r2SCAN run on Mg2IrCu3 (space group R-3m) finished: calculated energy gap including spin-orbit interaction = 0.00 eV
HSE06 run on BaAt3 (space group P21/m) finished: calculated energy gap including spin-orbit interaction = 0.00 eV
r2SCAN run on SnIr₂LaSb (space group P4/nmm, No. 129) finished: calculated energy gap including spin-orbit interaction = 0.00 eV
r2SCAN run on AlPtMgBa (space group R3m, No. 160) finished: calculated energy gap including spin-orbit interaction = 0.00 eV
HSE06 run on Nb₃SnO₆ (space group P6₃/mcm, No. 193) finished: calculated energy gap including spin-orbit interaction = 0.00 eV
r2SCAN run on Pd8Ge2Sb (space group C2/m) finished: calculated energy gap including spin-orbit interaction = 0.00 eV
r2SCAN run on Sn₂Fe₃ (space group Pnma, No. 62) finished: calculated energy gap including spin-orbit interaction = 0.00 eV
r2SCAN+rVV10 run on CuAg₂TeSe₄ (space group I-4, No. 82) finished: calculated energy gap including spin-orbit interaction = 0.00 eV